Computed values

PBEsol on HSE06 geometries run on wurtzite aluminum nitride (P63mc, #186), Vac_Al defect, charge 0, spin 3/2, about C3v symmetry, nucleus: Al with 4 N at 1.86 to 1.89 Å, 1.86 Å from the atom with the most spin, mean of 6 alike finished: quadrupole coupling constant C_Q(²⁷Al) = -2.95 MHz, local spin population from Voronoi analysis = 0.002 electrons